DFT results

At the r2SCAN level, Si on C's site next to vanadium (V, which isn't a vacancy) on Si's site in 4H-SiC (P63mc) (4H polytype, charge +3, Cs symmetry, atom: the defect's Si, with 3 C and 1 V as neighbours) shows a largest wavenumber from the one-atom partial Hessian (rest of the lattice frozen) of 676 cm-1, a middle principal Einstein frequency of the atom with the rest of the lattice held fixed of 408 cm-1 and a single-atom vibrational frequency in the softest direction with all other atoms frozen of 308 cm-1.

At the HSE06 at r2SCAN's lattice level, a defect pair of carbon at the nitrogen position and beryllium at the boron position in cubic BN (F-43m) (charge -1, C3v symmetry, atom: the defect's C, with 3 B and 1 Be as neighbours) shows a largest wavenumber from the one-atom partial Hessian (rest of the lattice frozen) of 991 cm-1.

According to r2SCAN, Ga on Ge's site next to interstitial Li in diamond-cubic Ge (Fd-3m) (at the measured lattice, charge 0, C3v symmetry, atom: the defect's Li, with 1 Ga and 9 Ge as neighbours) has a largest wavenumber from the one-atom partial Hessian (rest of the lattice frozen) of 360 cm-1, a middle principal Einstein frequency of the atom with the rest of the lattice held fixed of 346 cm-1 and a single-atom vibrational frequency in the softest direction with all other atoms frozen of 342 cm-1.